DFT results

Crystal  Space group  Functional  Remark  ΔE<sub>f</sub> [eV/atom]
SnHfS<sub>2</sub>Te<sub>2</sub>  No. 156  SCAN  doubtful: it includes the strain energy of another functional's geometry  -0.73
HfNbRh6  P4/mmm  PET-OMat-S (machine-learned potential)  -  -0.64
Al<sub>2</sub>PtRu  No. 123  GGA-PBEsol  -  -0.93
TaTiGe  No. 59  DFT-LDA  doubtful: it includes the strain energy of another functional's geometry  -0.50
AlGaSb<sub>2</sub>  No. 115  GGA-PBEsol  -  -0.11
ReMn2Ga  Fm-3m  MACE-MPA-0 (machine-learned potential)  -  -0.04
Ta6WPt  I4/mmm  r2SCAN+D3(BJ)+SOC  -  -0.22
WNbHfC<sub>2</sub>  No. 160  HSE  -  -0.59
Al4BAs3P2  R3m  GGA-PBEsol  -  -0.29
Al<sub>2</sub>Mg<sub>6</sub>Ba  No. 123  AM05  -  -0.06
Ba4SbTe2Cl  I4/mmm  HSE  -  -1.93
VZrC  No. 122  HSE  -  -0.48
TaHfSi  No. 129  r²SCAN  -  -0.70
InCu<sub>2</sub>Zr  No. 225  HSE  -  -0.30
ZrVGe  P4/nmm  GGA-PBEsol  -  -0.74
AuTa  No. 129  rev-vdW-DF2  -  -0.13
AgAt (silver astatide)  No. 216  PET-MAD-S 1.6 (machine-learned potential)  -  -0.21
Al<sub>4</sub>Ga<sub>3</sub>P<sub>6</sub>Sb  No. 160  HSE  doubtful: it includes the strain energy of another functional's geometry  -0.56
CdHgZn2Se4  P3m1  r2SCAN+D3(BJ)+SOC  -  -0.63
Sc2NiP  Amm2  HSE  -  -1.14
Ti4Si3Ge  Cm  RPA@r2SCAN  -  -0.66
Rh2CdIn  P4/mmm  GGA-PBEsol  -  -0.30
Ni<sub>5</sub>Re  No. 189  r²SCAN  -  0.04
Al<sub>5</sub>P<sub>4</sub>As  No. 44  optB88-vdW  doubtful: it includes the strain energy of another functional's geometry  -0.71
Cu<sub>2</sub>Nb  No. 71  HSE  -  0.15
Zn<sub>3</sub>Be<sub>3</sub>TeSe<sub>5</sub>  No. 8  MACE-MPA-0 (machine-learned potential)  -  -0.63
YPr<sub>2</sub>K<sub>3</sub>S<sub>6</sub>  No. 12  GGA-PBEsol  -  -1.87
ScYF<sub>6</sub>  No. 225  mBEEF  -  -4.34
Sn<sub>4</sub>Ge<sub>7</sub>C  No. 156  DFT-LDA  doubtful: it includes the strain energy of another functional's geometry  0.38
SnHgS  No. 156  GGA-PBEsol  -  -0.23
Al<sub>2</sub>Pd  No. 225  GGA-PBEsol  -  -0.61
YFCl<sub>2</sub>  No. 194  vdW-DF3-opt1  -  -3.12